Computed values

crystal	system	theory	remark	core-level Hf 4f7/2 binding-energy shift (relative to the substrate's own line) [eV]	initial-state part of the Hf 4f7/2 shift (relative to the substrate's own line) [eV]	final-state (screening) part of the Hf 4f7/2 shift (relative to the substrate's own line) [eV]
aminated m-HfO₂(001) surface with bridging NH₂ and bridging OH coverages of 3.8 and 3.8 nm⁻², respectively	surface Hf atom (bonded to 5 O, and to 2 O of the adsorbate; 1.3 Å below the adsorbate-free surface's top heavy atom) beside reacted CO2 (turned into CH2NO2 (with NH2 from the slab, on Hf)), adsorbate coverage of 0.95 per nm²	r²SCAN ΔSCF on r²SCAN+rVV10 geometries	its lab check passed, but had no case like this; the surface is metastable, as it has a lower form; other products may be lower; less sure for a transition metal in a compound	-0.01	-0.18	0.17